When copper oxide (CuO) (space group P4₂/mmc) ((001)-plane biaxial strain: +3%, cell clamped out of plane) is calculated with MACE-MPA-0 (machine-learned potential), the energy difference ΔE with respect to the unstrained lattice is 14.94 meV atom⁻¹ and the avg. in-plane stress (+ = tension) is 6.818 GPa.